DFT results

| Crystal | Symmetry | Case | Functional | Result |
|---|---|---|---|---|
| orthorhombic Tl₆TaNbS₄Se₄ | Cmm2, #35 | - | PBE | calculated band gap 1.9 eV |
| monoclinic Ge₂SiN₄ | P2₁/m, #11 | (010) face, t_film = 7.6 Å | PBEsol | mean distance to the nearest neighbour 1.742 Å; distance between the film's outermost nuclei 6.667 Å; shortest distance between two atoms 1.622 Å |